Calculations on C₄H₄GaI₃N₂ [P1̄] (-0.8% equibiaxial strain in (001)) with rVV10 yield an energy relative to the unstrained cell of 0.158 meV/atom and a mean in-plane stress, positive in tension of -0.163 GPa.

Calculations on CrAu₅ [Cmmm] (-1.2% axial strain in the [010] direction) with DFT (PBEsol) yield a lattice constant a of 4.106 Å, a lattice constant b of 12.12 Å, a lattice constant c of 4.066 Å, a density of 17.03 g/cm³, a mean distance to the nearest neighbour of 2.838 Å and a shortest distance from Au to its first shell of neighbours of 2.836 Å.

With DFT-LDA, we obtain for MgZnIn [C2/m] a density of states within about 0.2 eV of the Fermi level of 0.345 states/eV per atom.

Calculations on PbBPO₅ [P3₁21] (+1.2% equibiaxial strain in (101̄0)) with DFT (PBEsol) yield an onset of strong absorption (10 per μm) of 4.826 eV, a reflectance at 589 nm of 11.15 %, a refractive index at 589 nm of 2.002, an extinction coefficient at 589 nm of 0.000, a refractive index at 193 nm of 2.603 and an extinction coefficient at 193 nm of 1.022.

With r2SCAN meta-GGA, we obtain for C₆H₁₆O₁₄ [P1̄] (at 8 GPa) an electron effective mass of 0.69 electron masses.

Calculations on Bi2O3 [P-421c] (-0.5% uniaxial strain along [110]) with MACE-MPA-0+D3(BJ) (machine-learned potential) yield an energy relative to the unstrained cell of 0.084 meV/atom and a uniaxial stress, positive in tension of -0.315 GPa.

Calculations on Ti₃TaRu₃Co [P4mm] with MACE-MPA-0 (machine-learned potential) yield an elastic constant C44 of 67.01 GPa, a Poisson's ratio (Hill average) of 0.344, a longitudinal speed of sound in a polycrystal of 5.631 km/s, a transverse speed of sound in a polycrystal of 2.749 km/s and an elastic Debye temperature of 376.4 K.

With r2SCAN meta-GGA, we obtain for BaSrPb [P4/nmm] a bulk modulus of 23 GPa.